GGA-PBE predicts that Mn3FeP4 [Pm, No. 6] has a lattice parameter a of 5.171 Å, a unit-cell edge length b of 3.136 Å, a c of 5.816 Å, a ρ_calc of 6.065 g/cm3, an average nearest-neighbor distance of 2.257 Å and a β angle of the conventional unit cell of 90.01 °.